Computed values

LiCu3ZrTe4 [P-43m] by GGA-PBEsol → enthalpy of formation -0.45 eV atom⁻¹
Te3As4 [R-3m] by optB88-vdW (remark: doubtful: the average over energy may be far from the value at the Fermi level itself, and can even change the other way) → electronic density of states near the Fermi level (within about 0.2 eV) 0.094 states/eV per atom
Nb-W-Al compound NbW2Al5 [#123] by TPSS → electronic density of states near the Fermi level (within about 0.2 eV) 0.722 states/eV per atom
C2H4N4 [#14], external pressure of 1.5 GPa by evGW0@PBEsol → calculated band gap 8.08 eV